First-principles data

- Ga1 Sn1 Y1 Zn1 in #47: HSE (remark: doubtful) mean Fermi velocity 7.044 10⁵ m/s